## MoWSi₄ (space group P2)
DFT (PBEsol) results
ΔHf: -0.48 eV atom⁻¹

## Al3PAs2 (space group Imm2), +2% uniaxial strain along [100]
DFT (PBE) results
lowest zone-centre optic mode frequency (negative when imaginary): 98.12 cm⁻¹
mean high-frequency relative permittivity: 9.123